DFT results

r2SCAN+rVV10 gives the reaction Cu(hfac)2 → C10HCuF12O4* + H* (by C-H scission; Cu(hfac)2 = bis(hexafluoroacetylacetonato)copper) on bare Ru(0001) (1.57 nm² cell) (remark: not checked against measurements) a reaction energy (from the separated reactants to the adsorbed products) of -5.33 eV. transition-state theory on HSE06-D3(BJ)//r2SCAN+rVV10 gives the reaction O-H* + MoCl5 → O-MoCl4* + HCl on a-Si2N2O with mixed termination (1.7 NH2 + 3.4 OH + 3.4 NH per nm²) (1.18 nm² cell, gas at 10 Pa) (remark: r2SCAN+rVV10 missed its lab check on sticking probabilities; its edge-sharing tetrahedra may be unusually reactive; one patch of a glass that a learned potential made; the products lie above the transition state; the saddle may be that of another motion; the slab has a lower form) a log10 of the reverse rate constant in s⁻¹ (250 °C) of 9.8 and a log10 of the reaction probability per collision (250 °C) of 0.0. HSE06-D3(BJ)//r2SCAN+rVV10 gives bis(1-dimethylamino-2-propoxo)copper adsorbed on a-SiO2 (4.1 OH/nm²) (1.45 nm² cell) (remark: not checked against measurements; one patch of a glass that a learned potential made; the slab has a lower form) a molecular adsorption energy (negative if bound) of -2.11 eV. transition-state theory on optB88-vdW//r2SCAN+rVV10 predicts that Mo(C6H6)2 adsorbed on pristine Cu(111) (0.88 nm² cell) (remark: not checked against measurements; a structure isn't fully relaxed) has a Arrhenius activation energy of molecular desorption (250 °C) of 0.97 eV, a log10 of the rate constant of molecular desorption in s⁻¹ (150 °C) of 4.4, a log10 of the rate constant of molecular desorption in s⁻¹ (250 °C) of 6.6, a log10 of the rate constant of molecular desorption in s⁻¹ (350 °C) of 8.1 and a log10 of the rate constant of molecular desorption in s⁻¹ (450 °C) of 9.2. transition-state theory on r2SCAN+rVV10 gives the reaction Hf(NMe2)4 → C8H23HfN4* + H* (by C-H scission; Hf(NMe2)4 = tetrakis(dimethylamido)hafnium) at a full inhibitor layer of imidazole (bound by imidazole → C3H3N2* + ½ H2; 6.1 per nm²), less one molecule per cell, on pristine W(110) (1.48 nm² cell, gas at 10 Pa) (remark: not checked against measurements; the inhibitors move aside, over an unknown barrier; with estimated vibrations) a log10 of the prefactor of the reaction from the adsorbed state in s⁻¹ (250 °C) of 8.5 and a log10 of the rate constant of the reaction from the adsorbed state in s⁻¹ (250 °C) of -6.6. transition-state theory on rev-vdW-DF2//r2SCAN+rVV10 gives the reaction InCp → In* + C5H5* (InCp = (cyclopentadienyl)indium) at a full inhibitor layer of (dimethylamino)trimethylsilane (bound by SiMe3(NMe2) → SiC5H14N* + ½ H2; 2.0 per nm²) on bare Mo(110) (1.54 nm² cell, gas at 10 Pa) (remark: not checked against measurements; a higher saddle may lie on the way; from a constrained structure, not a true saddle; the inhibitors move aside, over an unknown barrier; the top may be a constrained point on the way into the layer; with estimated vibrations) a log10 of the net rate per site in s⁻¹, ignoring competing reactions (150 °C) of -4.3, a log10 of the net rate per site in s⁻¹, ignoring competing reactions (250 °C) of -3.5 and a log10 of the net rate per site in s⁻¹, ignoring competing reactions (350 °C) of -3.0. r2SCAN+rVV10 gives the reaction C2H3O2* + H2 → AcOH + H* at a full inhibitor layer of acetic acid (bound by AcOH → C2H3O2* + ½ H2; 6.8 per nm²) on bare Co(0001) (1.47 nm² cell) (remark: this method missed its lab check on layers' densities and losses; other bonds change too) a reaction energy (from the separated reactants to the separated products) of 0.56 eV and a desorption energy of the gaseous product of 0.77 eV. transition-state theory on optB88-vdW//r2SCAN+rVV10 gives the reaction [C4H9O3P]H* + MoO2Cl2 → [C4H9O3P]MoO2Cl* + HCl at a full inhibitor layer of butylphosphonic acid (bound by BuPO3H2 → PC4H10O3* + ½ H2; 4.8 per nm²) on pristine Pt(111) (1.67 nm² cell, gas at 10 Pa) (remark: not checked against measurements; with estimated vibrations) a Arrhenius activation energy of the reaction from the adsorbed state (400 °C) of 0.88 eV, a log10 of the rate constant of the reaction from the adsorbed state in s⁻¹ (400 °C) of 6.6 and a log10 of the reaction probability per collision (400 °C) of -5.9. r2SCAN+rVV10 predicts that MoO2Cl2 adsorbed on a full inhibitor layer of 1,3-diisopropylimidazol-2-ylidene (bound by IiPr → C9H15N2* + ½ H2; 1.7 per nm²), less one molecule per cell, on clean TiN (100) facet (1.78 nm² cell) (remark: not checked against measurements; its electronic state is in doubt) has a molecular adsorption energy (negative if bound) of -5.14 eV. transition-state theory on r2SCAN+rVV10 predicts that the reaction [C6H6N]* + Hf(OiPr)4 → OiPr* + [C6H6N]Hf(OiPr)3 (Hf(OiPr)4 = tetraisopropoxohafnium) at a full inhibitor layer of aniline (bound by aniline + OH* → C6H6N* + H2O; 4.2 per nm²) on a-HfO2 (6.7 OH/nm²) (1.19 nm² cell, gas at 10 Pa) (remark: not checked against measurements; from a constrained structure, not a true saddle; one patch of a glass that a learned potential made; with estimated vibrations) has a log10 of the reverse rate constant in s⁻¹ (250 °C) of 3.4 and a log10 of the reaction probability per collision (250 °C) of -15.0. transition-state theory on r2SCAN+rVV10 gives the reaction Ru(EtCp)2 → C14H17Ru* + H* (by C-H scission, and then H2O leaves to the gas; Ru(EtCp)2 = bis(ethylcyclopentadienyl)ruthenium) at a full inhibitor layer of pyridine (bound by pyridine → pyridine*; 1.9 per nm²) on disordered RuO2/Ru(0001) with 3.8 OH nm⁻², a stand-in for ruthenium's native oxide (1.57 nm² cell, gas at 10 Pa) (remark: not checked against measurements; one patch of a glass that a learned potential made; the reference layer relaxed to a lower form; with estimated vibrations) a Arrhenius activation energy of the reaction from the adsorbed state (250 °C) of 0.94 eV, a log10 of the prefactor of the reaction from the adsorbed state in s⁻¹ (250 °C) of 13.5, a log10 of the rate constant of the reaction from the adsorbed state in s⁻¹ (250 °C) of 4.5, a log10 of the reverse rate constant in s⁻¹ (250 °C) of 9.4, a Arrhenius activation energy of desorption of the gaseous product (250 °C) of 0.79 eV and a log10 of the prefactor of desorption of the gaseous product in s⁻¹ (250 °C) of 13.3. r2SCAN+rVV10 gives the reaction N-H* + Hf(MeCp)2Me(OMe) → N-Hf(MeCp)2Me* + MeOH (Hf(MeCp)2Me(OMe) = methoxo(methyl)bis(methylcyclopentadienyl)hafnium) on amorphous Si3N4 slab terminated by F (4.3 per nm²) and NH (4.3 per nm²) (1.16 nm² cell) (remark: its edge-sharing tetrahedra may be unusually reactive; one patch of a glass that a learned potential made; the slab has a lower form) a length of the new Hf-N bond in the product of 2.12 Å.